{"compound": "silicon", "system": "substitutional Tl dopant (Tl(Si)), charge 0, spin 1/2, about C3v symmetry, nucleus: Si with 3 Si at 2.32 to 2.35 Å and 1 Tl at 2.53 Å, 4.14 Å from the atom with the most spin, mean of 3 alike", "method": "PBEsol on HSE06 geometries", "remark": "probably depends on the cell's size; the isotropic part lacks core polarization", "A_iso(²⁹Si) [MHz]": 0.23, "silicon-29 dipolar hyperfine coupling constant (A∥ − A_iso)/2 [MHz]": -2.63}